Simulation summary

With r2SCAN+rVV10, we obtain for an orthorhombic ZnSrO2(102) slab in Pnma, orthorhombic a γ_surf of 1.4 J/m^2.

With r2SCAN+rVV10, we obtain for a half-Heusler PtHoSb(210) slab a γ_surf of 1.6 J/m^2.